A surface Hf atom (bonded to 6 O, and to Cl of the adsorbate; 1.8 Å below the adsorbate-free surface's top heavy atom; one of 2 alike) beside intact adsorbed InCl3 on (-111)-oriented monoclinic HfO2 after surface hydroxylation (2.3 × 10¹⁴ terminal and 2.3 × 10¹⁴ bridging OH groups/cm²) (0.76 nm⁻² coverage) was studied in HSE06 ΔSCF on r²SCAN+rVV10 geometries (remark: its lab check passed, but had no case like this; its calibration, in a metal, may not carry over; less sure for a transition metal in a compound), where its binding energy Eb of the hafnium 4f7/2 level with respect to the vacuum level of the surface without adsorbates (calibrated to one measured line) equals 21.42 eV.